r²SCAN run on lanthanum magnesium nitride La6Mg3N (No. 166) finished: g(E_F) = 0.88 per eV per atom
r²SCAN run on Sr5LaAg6 (Immm) finished: Drude plasma energy ħΩ_p = 3.97 eV, rms band velocity at the Fermi level = 4.94 ×10⁵ m/s, product of resistivity and mean free path = 16.3 ×10⁻¹⁶ Ω m², minimum plasma frequency = 3.54 eV, maximum Drude plasma frequency = 4.17 eV, ρ_0λ along the best axis = 14.6 ×10⁻¹⁶ Ω m²
r2SCAN+rVV10 run on C26H22CuN4O10 (No. 2) finished: depth of the other spin channel's band edge below the valence band maximum = 0.28 eV, spin splitting between the conduction band edges = 0.00 eV
HSE06 run on CaHf8S16 (P-3m1) finished: computed bandgap energy = 0.0 eV
r²SCAN run on scandium rhodium silicide Sc2Rh5Si (No. 55) finished: Fermi-level DOS projected onto Sc 3d orbitals (per eV per Sc atom) = 0.19, Fermi-level DOS projected onto Rh 4d orbitals (per eV per Rh atom) = 0.60, Fermi-level DOS projected onto Si 3p orbitals (per eV per Si atom) = 0.20
r2SCAN shifted to the HSE06 gap run on kesterite-type copper magnesium tin selenide finished: refractive index at 589 nm (E ⊥ c) = 3.18, refractive index at 589 nm for light polarized along c = 3.29
r2SCAN+rVV10 run on C15H12CrN2O2S2 (No. 2) finished: shortest H–C bond length = 1.08 Å, shortest C–O bond length = 1.16 Å, shortest N–C bond length = 1.34 Å, d_NN(C–C) = 1.38 Å, shortest N–S bond length = 1.63 Å, shortest Cr–C bond length = 1.81 Å
r2SCAN+rVV10 run on platinum(V) fluoride (PtF5) (No. 15) finished: elastic constant C44 = 10.9 GPa, elastic constant C55 = 26.5 GPa, elastic constant C66 = 12.4 GPa, elastic constant C15 = -5.6 GPa, elastic constant C25 = -1.4 GPa, elastic constant C35 = -28.4 GPa
r²SCAN run on Sc2Pd3In2 (R-3m) finished: ħω_p (intraband, unscreened) = 3.31 eV, smallest principal value of unscreened ħω_p = 2.84 eV, lowest plasmon excitation energy = 10.84 eV, plasmonic figure of merit −ε′/ε″ at 633 nm = 0.16, solar absorptance α_s (opaque) = 45 %, daylight transmittance of a 10 nm film = 28 %
r2SCAN+rVV10 run on Sn4SbAsTe2 (No. 10) finished: absorption cross section per unit volume of a small sphere in water from 400 to 700 nm = 7.9 μm²/μm³, absorption cross section per unit volume of a small sphere in water from 700 to 1350 nm = 2.9 μm²/μm³
r2SCAN+rVV10 run on La3P2Se (No. 164) finished: L* (CIELAB colour) = 60, a* (CIELAB colour) = -4, b* coordinate in CIELAB colour space = -1, CIELAB chroma = 4
r²SCAN run on lanthanum palladium platinum antimonide La2PdPt4Sb3 (No. 115) finished: average interband ε₂ between 800 and 2500 nm = 27